Computed values

compound & symmetry & system & functional & result \\
\hline
Ga$_{2}$AlNSb$_{2}$ & P3m1, no. 156 & - & BEEF-vdW & DOS within ~0.4 eV of E$_{F}$ 0.248 states/eV per atom \\
Fe$_{2}$Pt$_{5}$Zn & I4/mmm, no. 139 & FM ordering & DFT-HSE06 & DOS within ~0.4 eV of E$_{F}$ 0.389 states/eV per atom; spin polarization ratio near the Fermi energy -27.76 %; largest local spin magnetic moment μ$_{spin}$ 3.637 Bohr magnetons \\
Sc$_{4}$CSeS$_{2}$ & P-1, no. 2 & (001) in-plane biaxial strain of +2.4%, no out-of-plane cell relaxation & DFT-r2SCAN & DOS within ~0.4 eV of E$_{F}$ 0.346 states/eV per atom; elastic strain energy 15.48 meV atom⁻¹; direction-averaged in-plane stress σ$_{ip}$ (positive for tension) 5.682 GPa \\
Na2LiFeH6 & P-3m1 & spins parallel & vdW-DF-cx & DOS within ~0.4 eV of E$_{F}$ 0.381 states/eV per atom; spin polarization ratio near the Fermi energy -98.95 %; largest local spin magnetic moment μ$_{spin}$ 1.081 Bohr magnetons \\
MgMoF$_{6}$ & P-31c, no. 163 & ε$_{biax}$ = -0.8% in the (0001) plane & DFT-PBEsol & DOS within ~0.4 eV of E$_{F}$ 0.509 states/eV per atom; spin polarization ratio near the Fermi energy 99.99 %; largest local spin magnetic moment μ$_{spin}$ 1.245 Bohr magnetons; elastic strain energy 0.119 meV atom⁻¹; direction-averaged in-plane stress σ$_{ip}$ (positive for tension) -0.325 GPa \\
Sc$_{5}$TiRu$_{8}$In$_{2}$ & P2/m, no. 10 & - & DFT-HSE06 & DOS within ~0.4 eV of E$_{F}$ 0.466 states/eV per atom \\
Ti$_{3}$Ru$_{4}$Ni$_{2}$Al$_{3}$ & P3m1, no. 156 & - & DFT-PBEsol & DOS within ~0.4 eV of E$_{F}$ 0.523 states/eV per atom; energy per atom referenced to the P-3m1-ordered phase with 67% unlike pairs 4.876 meV atom⁻¹ \\
Zr6SiGe5 & C2 & - & MS2 & DOS within ~0.4 eV of E$_{F}$ 0.365 states/eV per atom \\
Mn$_{5}$B$_{2}$ & C2/c, no. 15 & +3% uniaxial strain parallel to [010] & DFT-PBEsol & DOS within ~0.4 eV of E$_{F}$ 1.080 states/eV per atom; spin polarization ratio near the Fermi energy 8.61 %; largest local spin magnetic moment μ$_{spin}$ 1.104 Bohr magnetons; elastic strain energy 6.633 meV atom⁻¹; applied uniaxial stress (σ > 0 for tension) 7.790 GPa \\
Ba3ScBi2O9 & P-3m1 & - & DFT-r2SCAN & DOS within ~0.4 eV of E$_{F}$ 0.100 states/eV per atom \\
Mg$_{2}$ScPt$_{9}$ & R-3m, no. 166 & - & MS1 & DOS within ~0.4 eV of E$_{F}$ 0.626 states/eV per atom \\
Ni$_{2}$CuAuTe$_{8}$ & C2/m, no. 12 & - & r2SCAN+rVV10 & DOS within ~0.4 eV of E$_{F}$ 0.530 states/eV per atom \\